Simulation summary

Be₃Ti₇N₉ in No. 160 / r²SCAN / E_form -1.71 eV atom⁻¹
Pb(SeO3)2 in P-3 / r2SCAN+rVV10 / E_form -0.84 eV atom⁻¹
Si₄BC₄S in No. 156 / r2SCAN+rVV10 / E_form -0.34 eV atom⁻¹
Rb2KFe2S4 in Cmcm / r²SCAN / E_form -1.08 eV atom⁻¹
YRhGe₂ in No. 71 / r²SCAN / E_form -0.90 eV atom⁻¹
Li₂MgHfO₄ in No. 119 / r²SCAN / E_form -3.01 eV atom⁻¹
UOs in P63/mmc / r²SCAN / E_form -0.15 eV atom⁻¹
LiYCdTe3 in R3m / r2SCAN+rVV10 / E_form -1.15 eV atom⁻¹
RbGeClF₂ in No. 11 / r2SCAN+rVV10 / E_form -2.29 eV atom⁻¹
α-ScO(OH) in No. 62 / r2SCAN+rVV10 / E_form -2.87 eV atom⁻¹ [expt.: ScO(OH) (orthorhombic): formation enthalpy = -1093.3 kJ/mol, or -2.8328 eV/atom (298 K)]
YCuOSe in No. 129 / r2SCANh / E_form -2.24 eV atom⁻¹
Ni(NH3)2I2 in Cm / r2SCAN+rVV10 / E_form -0.41 eV atom⁻¹ [expt.: Ni(NH3)2I2 (phase not stated): formation enthalpy = -350 kJ/mol, or -0.33 eV/atom (single crystal)]
KCd2AlS4 in I-42m / r2SCAN+rVV10 / E_form -1.10 eV atom⁻¹
Cr₂Se₂Br in No. 62 / r²SCAN / E_form -0.83 eV atom⁻¹
ZrTa₆B₄C₅ in No. 166 / r²SCAN / E_form -0.76 eV atom⁻¹
CeMgOs₂B₈ in No. 38 / r²SCAN / E_form -0.38 eV atom⁻¹